Computed values

* free-standing ZrO2 slab (parent phase: polar orthorhombic Pca21, orientation: (101), cation layers: 4), polar axis c, bare: LDA on r2SCAN+rVV10 geometries (remark: not checked against measurements; includes the effect of the field from its faces' net charge) slab energy in excess of the bulk crystal divided by the total area of both surfaces 1.831 J/m2, energy with respect to the bulk monoclinic (P21/c) phase 1099.5 meV per cation
* free-standing Hf0.5Zr0.5O2 slab (parent phase: polar orthorhombic Pca21, orientation: (001), cation layers: 6), polar axis c, Hf and Zr in alternate planes, with 2 NH3 taken up on each face per 26 Å² cell, faces named by its polarization as cut: PBEsol on r2SCAN+rVV10 geometries (remark: not checked against measurements; the film left that phase as it relaxed, and what it became depends on the search) slab energy in excess of the bulk crystal and free NH3 at 0 K, divided by the total area of both surfaces 0.435 J/m2, E − E_ref (ref.: bulk monoclinic P21/c with isolated NH3 at 0 K) 175.6 meV per cation
* free-standing HfO2 slab (parent phase: polar orthorhombic Pca21, orientation: (111), cation layers: 5), polar axis c, with 2 × (OH⁻ added on the positive face and H⁺ added on the negative face) per 45 Å² cell: r2SCAN+rVV10 (remark: not checked against measurements; includes the effect of the field from its faces' net charge) slab energy in excess of the bulk crystal and free H2O at 0 K, divided by the total area of both surfaces 0.997 J/m2, E − E_ref (ref.: bulk monoclinic P21/c with isolated H2O at 0 K) 324.4 meV per cation, H2O adsorption energy per pair of charges placed on the faces, relative to the clean slab (negative if exothermic) -2.147 eV